| formula | symmetry | case | theory | remark | ΔE_sub [eV] |
|---|---|---|---|---|---|
| V2GaC | P63/mmc | Ag substituting for Ga, 1 in 8 | GGA-PBEsol | - | 1.24 |
| tritin tetraoxide (Sn3O4) | P21/c | Br_O (site 1 of 2), 1 out of 16 | SevenNet-0+D3(BJ) (machine-learned potential) | - | 2.43 |
| calcium ruthenium trioxide (CaRuO3) | P6322 | In_Ca, 1 out of 6 | HSE06 | doubtful: the cell isn't fully relaxed | 2.70 |
| Ag2CuAsO4 | P1 | K substituting for Ag (8-fold site), 1 in 10 | r²SCAN+D3(BJ) | - | -2.99 |
| RuIr | I41/amd | Au_Ir, 1 out of 16 | LAK | doubtful: it includes the strain energy of another functional's geometry | 1.51 |
| V5BGe3 | P63/mcm | Ga_B, 1 out of 4 | MACE-MPA-0 (machine-learned potential) | - | 1.90 |
| Pd2BiO4 | P-1 | Pb_Pd (site 3 of 4), 1 out of 8 | GGA-PBEsol | - | -0.32 |
| W3RhB3 | Cmcm | S_B (next to 2 B), 1 out of 18 | r²SCAN-L | doubtful: it includes the strain energy of another functional's geometry | 4.15 |
| LaAuS2 | Pbcm | Y_La, 1 out of 8 | SevenNet-l3i5 (machine-learned potential) | - | 0.61 |
| In5Al3Sb8 | Amm2 | Ge_Sb (site 4 of 6), 1 out of 16 | GGA-PBEsol | - | 0.68 |
| CaCuO2 | P4/mmm | Se_O, 1 out of 16 | GGA-PBEsol | - | 4.20 |
| A15 Ta3Au | - | Pt_Ta, 1 out of 24 | r²SCAN | - | -0.91 |
| Sc4Zn | I4/mmm | Cd_Zn, 1 out of 5 | MACE-MPA-0 (machine-learned potential) | - | 0.27 |
| Sr2Pd5P2 | P4/mmm | Ca substituting for Sr (16-fold site), 1 in 8 | HSE06 | - | -0.25 |
| ZrGaAl2 | P4/mmm | Sc_Zr, 1 out of 8 | rSCAN | doubtful: it includes the strain energy of another functional's geometry | -0.13 |
| Sn2Pt2S5Se3 | P3m1 | Ga_Pt (next to 6 S), 1 out of 6 | r²SCAN | doubtful: it includes the strain energy of another functional's geometry | -0.09 |
| ZrCu2Sn | P63/mmc | Ta_Zr, 1 out of 8 | r²SCAN | - | 2.40 |
| TiSi2C3 | P3m1 | Ga_Ti, 1 out of 9 | MACE-MPA-0 (machine-learned potential) | - | 1.24 |
| Ge2Si5C5 | P3m1 | Ga substituting for Si (site 3 of 5), 1 in 20 | r²SCAN | - | -0.16 |
| Ta2RuSi2 | C2/m | Cu_Ru, 1 out of 6 | r²SCAN | - | 2.46 |
| SrCa2Cu2 | P4/mbm | Hf substituting for Sr, 1 in 6 | rev-vdW-DF2 | doubtful: it includes the strain energy of another functional's geometry | 0.82 |
| chalcopyrite CuGaTe2 | I-42d | Se substituting for Cu, 1 in 16 | LDA | doubtful: it includes the strain energy of another functional's geometry | 2.01 |
| CoMn2TiO6 | R3 | Mg substituting for Mn (site 1 of 2), 1 in 8 | N12 | doubtful | -2.15 |
| Ga2B4As3Sb3 | P3m1 | Si substituting for B (site 3 of 4), 1 in 12 | LDA | doubtful: it includes the strain energy of another functional's geometry | 0.95 |